amorphous HfO2 with 6.7 OH groups/nm², Cl atom (bonded to Hf of the surface) of reacted SiMeCl3 (split into CH3Cl2Si (on O) and Cl (on Hf)), surface coverage 0.84 nm⁻² by PBEsol ΔSCF on r2SCAN+rVV10 geometries (remark: its lab check passed, but had no case like this; one small patch, and a learned potential made the glass; other products may be lower) -> core-level Cl 2p3/2 binding energy (from the vacuum level of the adsorbate-free surface, calibrated to one measured line) 202.15 eV
reaction Co(iPr-dad)2(g) + 2/3 Si3H8(g) → CoSi2(s) + 4 CH3CCH(g) + 4 HCN(g) + 26/3 H2(g), iPr-dad: 1,4-diisopropyl-1,4-diazabutadiene by ωB97M(2) with measured sublimation enthalpies and rev-vdW-DF2's formation energy of the solid (remark: the same calculation in ωB97M-V missed its lab check) -> reaction enthalpy at 298 K 11.67 eV
polar orthorhombic ZrO2 (space group 29) with cation-site La at 6.25% and compensating O vacancies on 1.56% of the O sublattice, lattice-matched to the polar phase's (001) plane under -1% biaxial strain, own minimum-energy orientation, cation disorder from a single Zr30La2O63 SQS by r2SCAN+rVV10 -> effective coordination number of La 6.6, mean bond length of La 2.389 Å, effective coordination number of Zr 6.6, mean bond length of Zr 2.137 Å, effective coordination number of O 3.3, mean bond length of O 2.142 Å
V_O containing one H in amorphous In_1Ga_2Zn_1O_x, site average by HISS + transition-state theory with r2SCAN prefactors (remark: a learned potential made the glass; not checked against measurements; in r2SCAN it would probably ionise first at some sites) -> log10 of the lowest-barrier hop's rate per second (charge +1, H moves among the metals, at 400 °C) 0.7
interstitial H near the interface of Si3N4 on the polar faces of Al0.25Ga0.75N, 0.1 Å into the amorphous Si3N4 from interface 2, the N face, (000-1), of Al0.25Ga0.75N against Si3N4, bonded to 1 N at charge +1, bonded to 1 Si at charge -1 by r²SCAN (remark: one site in one model; a metastable level in HSE06; the H stays a proton, with its electrons on the stack's own atoms; the same calculation in HSE06 missed its lab check) -> transition level above valence band of Al0.25Ga0.75N (0/-1) 2.11 eV
Σ75 (7-51)[11-2] symmetric tilt grain boundary in rock-salt TaC by PBEsol + Landauer transport (remark: the same calculation in r2SCAN missed its lab check on pure metals' clean boundaries; a lower structure may exist) -> specific resistance 1.42 fΩ m², mean electron reflection probability 60.5 %, Landauer conductance per area 0.4253 ×10¹⁵ S/m²
RuTi (Pm-3m), germanium at the ruthenium position (Ge_Ru), chemical-potential range limited by precipitation of the pure elements or by vacancies forming spontaneously, without other compounds as competing phases by optB86b-vdW on r2SCAN geometries (remark: not checked against measurements) -> solution energy (Ru-rich, Ge from bulk Ge) 1.11 eV, solution energy (Ti-rich, Ge from bulk Ge) -0.42 eV
S-doped InN (P63mc, 1.39% of N sites substituted, 4.5×10²⁰ cm⁻³), non-SOC calculation, ordered array of neutral impurities, host at its undoped r2SCAN lattice constants by LAK on r2SCAN geometries (remark: not checked against measurements) -> Fermi level above the conduction band edge 1.168 eV
CH3CH(CH3)OH* → CH3CH(CH3)O* + H* on Ru(0001) precovered with 5.9 Cl/nm², slab area 1.02 × 10⁻¹⁴ cm² per cell by harmonic transition-state theory on RPBE//rev-vdW-DF2 (remark: may be too fast, as any rise to the separated fragments isn't counted) -> log10 of the forward rate constant in s⁻¹ (200 °C) 3.0, log10 of the forward rate constant in s⁻¹ (300 °C) 4.7, log10 of the forward rate constant in s⁻¹ (400 °C) 5.9
amorphous oxide of In and Ga in the atomic ratio 2:1, O atom (bonded to 3 In and 1 Ga; 3.87 Å from the defect) at an O vacancy (charge 0; the missing O was bonded to 3 In; nearest metals In at 1.6 Å, In at 1.9 Å, In at 2.3 Å, In at 3.3 Å and In at 3.5 Å) by r²SCAN (remark: such values missed their lab check; a learned potential made the glass) -> quadrupole coupling C_Q of ¹⁷O -2.69 MHz, field-gradient asymmetry η 0.57
Mo (Im-3m), Cl_Mo-H_i pair, pair at 2.20 Å in a cell of 108 lattice sites, no bridging host atoms, 3 Mo in the first shell of H by RPBE on rescaled r2SCAN geometries (remark: not checked against measurements) -> binding energy (positive if they attract) 0.557 eV
amorphous multicomponent oxide with In, Ga and Zn cations in a mole ratio of 5:1:6, In atom (bonded to 6 O at 2.13 to 2.24 Å), no defects, quench #6 by LAK on r2SCAN geometries (remark: such values missed their lab check, which had only other elements; a learned potential made the glass) -> quadrupole coupling C_Q of ¹¹⁵In 136 MHz
bixbyite Y2O3, hafnium–hydrogen complex (Hf_Y–H_i), charge -1, C1 symmetry, local vibrational mode: the highest of 3 by RPBE at r2SCAN's lattice -> harmonic wavenumber 1145 cm-1
the gas-phase protolysis SiCl3F + HCl → SiCl4 + HF by r2SCAN-D4//ωB97X-D3(BJ) (remark: the same calculation in ωB97M-V missed its lab check on activation energies) -> activation enthalpy at 298 K (from separated reactants, singlet path) 159.6 kJ/mol
SiH3CH3* → CH3* + SiH3* on F-precovered, Si-terminated TaSi2(10-12) (15.7 F/nm²), slab area 1.53 × 10⁻¹⁴ cm² per cell by rev-vdW-DF2 (remark: the layer has a lower arrangement that the search missed; the barrier may be too high, as the path starts above the reactants' lowest state; the surface itself rearranges; counts from the reactant's rearranged layer; the top may be too high, as its layer is in a higher form than the reactant's; the search may have missed a lower arrangement of the layer; may include a further rebuilding of the surface) -> C-Si distance in the transition state (breaking bond) 2.06 Å, magnitude of the transition state's imaginary frequency (rigid slab) 148 cm-1, net Bader charge on the adsorbate in the transition state -0.04 e, zero-point correction to the forward barrier 0.00 eV
O interstitial (O_i) near the interface, m-HfO2(001) on a-SiO2, site in a-SiO2 at 5.4 Å from interface no. 2, coordinated by 2 Si in the 0 state and by 2 Si in the -2 state by r²SCAN (remark: one site in one model; the defect moves or rebonds away from this site; not converged with the cell's size; the same calculation in HSE06 missed its lab check) -> transition level above valence band of monoclinic HfO2 (0/-2) 1.35 eV